Ta3N5 (amorphous), reaction Ta-N + HBr → Ta-Br + H-N of one molecule with one Ta-N bond, for one 2 Å Ta–N bond chosen for its low-energy transition state, attacked Ta coordinated by 5 N, leaving N by 3 Ta, Ta–N–Ta angles 113° and 137° to that bond
functional: r²SCAN+rVV10
remark: a learned potential made the glass; other bonds change too; the molecule splits at another bond first; the attacked bond doesn't fully break
zero-point correction to the reaction energy (from the free gas and the empty glass): 0.16 eV

a-Ga-Zn-O (cation ratio Ga:Zn = 1:2), O atom (bonded to 3 Ga; 3.97 Å from the defect) at interstitial H (charge +1; as a hydroxyl; nearest metals Ga at 2.5 Å, Zn at 2.5 Å, Zn at 2.8 Å, Ga at 3.0 Å and Zn at 3.3 Å)
functional: r²SCAN
remark: such values missed their lab check; a learned potential made the glass; includes a lasting rearrangement of the glass
quadrupole coupling C_Q of ¹⁷O: 6.33 MHz
field-gradient asymmetry η: 0.32

antipolar orthorhombic (Pbca) Hf0.5Zr0.5O2 with Se on 1.56% of the anion sites, stress-free, one quasi-random Hf16Zr16O63Se cell
functional: PBEsol
remark: not checked against measurements
shortest edge of the pseudocubic cell: 5.032 Å
middle edge of the pseudocubic cell: 5.072 Å
longest edge of the pseudocubic cell: 5.254 Å

hexagonal NbB2 (space group #191), Li interstitial
functional: PBEsol on r²SCAN geometries
remark: not checked against measurements; it pushes an atom of B off its site
solution energy (against bulk Li): 6.37 eV

bare (0001) β-Si3N4, Si atom (in C2H8NSi; bonded to 2 H and N, and to N of the surface) of reacted SiH3(NMe2) (split into C2H8NSi (on N and Si) and H (on Si)), adsorbate coverage of 0.67 per nm²
functional: r²SCAN on r²SCAN+rVV10 geometries
remark: the surface is metastable, as it has a lower form; other products may be lower
Bader charge of Si (ground state): 2.82 e
Bader charge of Si (with the core hole, counting its charge): 2.30 e
adsorbate's gain of Bader electrons with the core hole (which overstates the charge transfer): 0.43

clean GaAs(110) surface, surface As atom (bonded to 3 Ga, and to Ru of the adsorbate; 0.1 Å below the adsorbate-free surface's top heavy atom) beside intact adsorbed RuO4, adsorbate coverage of 0.74 per nm²
functional: r²SCAN ΔSCF on r²SCAN+rVV10 geometries
remark: its lab check passed, but had no case like this; partly dissociated, with a bond stretched by over 18%; its calibration, in a metal, may not carry over; a bond of the surface opens
core-level As 3d5/2 binding energy (from the vacuum level of the adsorbate-free surface, calibrated to one measured line): 46.17 eV

Dy2O3 (space group Ia-3), Na on Dy's site, on the 8a site with 6 O neighbours at a mean 2.28 Å
functional: DD-RSH-CAM
distance from the Na atom to its nearest neighbour, O (charge +3): 2.15 Å
displacement of the Na atom from the lattice site (charge +3): 0.60 Å
distance from the Na atom to its nearest neighbour, O (charge +2): 2.16 Å
displacement of the Na atom from the lattice site (charge +2): 0.58 Å
distance from the Na atom to its nearest neighbour, O (charge -1): 2.33 Å
displacement of the Na atom from the lattice site (charge -1): 0.15 Å

substitutional Ga on the Si site near the interface of Si3N4 on the polar faces of GaN, 2.8 Å into the amorphous Si3N4 from interface 2, the N face, (000-1), of GaN against Si3N4, at a site bonded to 4 N
functional: r²SCAN
remark: one site in one model; shallow levels aren't counted
stable charge across the gap of GaN: -1 e